Calculated properties

bare m-HfO2(001) surface, ordered monolayer of the carboxylic acid C9H18O2 (R-COOH → RCOO* + H*, R = octyl, H* on a surface anion), 2.53 molecules per nm², 2 per cell
functional: optB88-vdW on rev-vdW-DF2 geometries
remark: this kind of calculation missed its lab check; such changes were mostly too negative; includes a rearrangement of the surface
work function shift ΔΦ on coating (vacuum-level step, excluding band bending): -1.62 eV

adsorbate-free Ir (111) facet, surface Ir atom (bonded to H and 9 Ir; 0.1 Å above the adsorbate-free surface's top heavy atom) beside the adsorbed product of the step NH3 → NH2* + H* (NH3 dissociates at a bond to H), coverage 0.98 per nm²
functional: RPBE ΔSCF on r2SCAN+rVV10 geometries
remark: the product may have lower forms
Ir 4f7/2 binding energy (referenced to the Fermi level, calibrated to one measured line): 60.57 eV
Ir 4f7/2 binding energy shift relative to the substrate peak: -0.24 eV

bcc molybdenum, chromium–vacancy pair (V(Mo)–Cr(Mo)), in the lowest form on its migration path
functional: RPBE
remark: a rival form or path lies close; the same calculation in PBEsol missed its lab check
V_rel: -9.5 Å³

dissociation of adsorbed NHNH into 2 adsorbed NH on Cu(111)
functional: harmonic transition-state theory on r2SCAN+rVV10//rev-vdW-DF2
remark: the same calculation in rev-vdW-DF2 missed its lab check on barriers
log10(k_f/s⁻¹) at 200 °C: 6.5
log10(k_f/s⁻¹) at 300 °C: 7.6
log10(k_f/s⁻¹) at 400 °C: 8.3
log₁₀(k_−1/s⁻¹), reverse step, per site with θ = 1 for each reacting adsorbate, T = 300 °C: -2.3
reactive sticking coefficient at 300 °C (log10): 0.0

cubic indium monophosphide (F-43m, No. 216), oxygen at the phosphorus position (O(P)), charge 0, spin 1/2, about Td symmetry, nucleus: P with 4 In at 2.56 Å, 7.23 Å from the atom with the most spin, mean of 12 alike, the lower in isotropic coupling's size of 2 such
functional: PBEsol on HSE06 geometries
remark: the isotropic part lacks core polarization; in a test radical the isotropic part was over 25% off the all-electron value
isotropic component of the phosphorus-31 hyperfine tensor: 3.28 MHz
anisotropic part of the ³¹P hyperfine tensor, (A∥ − a_iso)/2: 0.34 MHz

aqueous cleavage of the Si-C bond of Si(OH)3-CH2Cl (a cluster model of a low-k film, as made or after a plasma) by acid hydrolysis with H3O⁺, 3 further explicit waters, etchant at 1 mol/L, an alternative to the lowest path found, associative path
functional: DLPNO-CCSD(T)/CBS//B3LYP-D4 plus ωB97M-V/SMD solvation
remark: this method missed its lab check; probably too high, as the hydronium must stay beside the bond
largest free energy barrier at 25 °C measured from the reactants or any preceding minimum: 211.6 kJ/mol

zinc-blende aluminium arsenide (F-43m, No. 216), vanadium at the aluminum position, neutral, 2 unpaired electrons
functional: PBEsol (partly with r2SCAN force constants) + T-matrix and Boltzmann transport
remark: the same calculation in r2SCAN missed its lab check; leaves out scattering by the defect's spin or reorientation
n_defect for a 10% reduction in κ_L at 300 K: 1.5e+19 cm⁻³
n_defect for a 50% reduction in κ_L at 300 K: 2.1e+20 cm⁻³

wolfram (Im-3m, No. 229), platinum on a lattice site (Pt(W))
functional: r2SCAN + defect scattering theory
residual resistivity increase per at.% of defects, dilute limit: 10.3 μΩ cm per at.%

gas-phase reaction Mo(NtBu)2H(StBu) → Mo(NtBu)2 + tBuSH
functional: ωB97M(2)//PBE0-D3(BJ)
remark: not checked against measurements; the saddle lies below the separated products; the products need a change of spin
enthalpy of activation at 298 K (one step): 200.6 kJ/mol

one chlorine atom introduced into the amorphous Ru50Ta50 structure, mean over cells, most stable site half filled in equilibrium with ideal Cl2 gas
functional: r²SCAN
remark: not checked against measurements; a site's energy may be too low, if the glass itself settled; a learned potential made the glass
log₁₀[p_gas(25 °C)/bar]: 35.1
log₁₀[p_gas(100 °C)/bar]: 29.9
log₁₀[p_gas(400 °C)/bar]: 20.6

rhombohedral yttrium oxide fluoride, carbon at the fluorine position (C(F)), with the pure elements as reservoirs
functional: HSE
remark: not checked against measurements
formation energy ΔE_f with the Fermi level at the center of the bandgap: 10.04 eV
most stable charge state with the Fermi level at midgap: 3 e
formation energy in the +3 charge state with the Fermi level at the valence band maximum: 0.10 eV
formation energy in the +1 charge state with the Fermi level at the valence band maximum: 6.92 eV
formation energy in the -1 charge state with the Fermi level at the valence band maximum: 14.86 eV
formation energy in the -2 charge state with the Fermi level at the valence band maximum: 19.31 eV

one Ir atom on free-standing monolayer 1H-MoSe2 with a vacancy of one Mo and three of its Se neighbours (cut from the upper face)
functional: rev-vdW-DF2 on r2SCAN+rVV10 geometries
remark: the same calculation in r2SCAN+rVV10 missed its lab check
maximum binding energy over all sites, relative to the free atom (positive = bound): 7.89 eV
energy relative to an adatom on the pristine sheet at its deepest site: -4.73 eV

gaseous GaMe2(OSiH3)
functional: PBE0-D3(BJ)
molecular dipole: 2.42 D
E(HOMO): -7.76 eV
calculated HOMO-LUMO energy gap: 7.17 eV
vibrational zero-point energy: 264.2 kJ/mol
standard-state entropy at 298 K: 418 J/(mol K)
harmonic wavenumber of the strongest infrared band: 1021 cm⁻¹

iPr-dad adsorbed on Ni(111), iPr-dad: 1,4-diisopropyl-1,4-diazabutadiene
functional: optB88-vdW//rev-vdW-DF2
remark: the same calculation in rev-vdW-DF2 missed its lab check
adsorption energy E_ads (negative = bound): -2.65 eV
E_form (ref. CH4(g), NH3(g), H2(g)): 5.53 eV

wurtzite zinc monoxide, vacancy-gallium pair (V(Zn)–Ga(Zn)), charge -1, atom: O with 1 Ga at 1.81 Å and 2 Zn at 1.92 to 1.93 Å, 1.8 Å from the defect
functional: HSE06 ΔSCF on r2SCAN geometries
remark: such values missed their lab check
O 1s core-level shift relative to the perfect crystal: -0.58 eV

TiSi (Pnma), Ti on Si's site paired with one Si vacancy
functional: GGA-PBEsol
remark: not checked against measurements
pair binding energy for Si vacancy and Ti on Si's site (isolated defects minus complex): 0.87 eV